{"compound": "YCu3Sb2", "space_group": "P-3m1", "method": "r²SCAN", "remark": "doubtful", "softest optical mode frequency at q = 0 (negative if unstable) [cm^-1]": 44.24}
{"compound": "ordered Ta0.5Nb0.5C", "space_group": "#174", "method": "GGA-PBEsol", "softest optical mode frequency at q = 0 (negative if unstable) [cm^-1]": 99.14}
{"compound": "GeScTe3", "space_group": "#162", "method": "rVV10", "softest optical mode frequency at q = 0 (negative if unstable) [cm^-1]": 52.37}
{"compound": "F2H3", "space_group": "#1", "system": "P = 4.5 GPa", "method": "r2SCAN+D3(BJ)", "softest optical mode frequency at q = 0 (negative if unstable) [cm^-1]": 68.89}
{"compound": "Ca2Ni3Au", "space_group": "R-3m", "method": "r²SCAN", "softest optical mode frequency at q = 0 (negative if unstable) [cm^-1]": 109.5}
{"compound": "Pd2CuSn4", "space_group": "R-3m", "method": "HSE", "softest optical mode frequency at q = 0 (negative if unstable) [cm^-1]": 51.42}
{"compound": "Ta2TiW", "space_group": "#225", "system": "lattice parameters set to Ta2WCu values", "method": "r²SCAN", "softest optical mode frequency at q = 0 (negative if unstable) [cm^-1]": 135.8}
{"compound": "Pb2SnTe4Zn", "space_group": "#99", "method": "PET-OMat-S (machine-learned potential)", "softest optical mode frequency at q = 0 (negative if unstable) [cm^-1]": -96.84}